Ti(CH3NCH2) adsorbed on the (131) surface of C54-phase TiSi2 with mixed Si/Ti termination (lattice parameters a < b < c) was studied in rev-vdW-DF2, where its minimum adsorbate–surface Ti–Si distance equals 2.38 angstrom, its shortest bond from adsorbate Ti to surface Ti equals 2.93 angstrom, its minimum adsorbate–surface N–Ti distance equals 2.08 angstrom, its intra-adsorbate Ti–C bond length equals 2.12 angstrom, its longest carbon-hydrogen bond length in the adsorbate equals 1.11 angstrom and its intra-adsorbate Ti–N bond length equals 2.11 angstrom.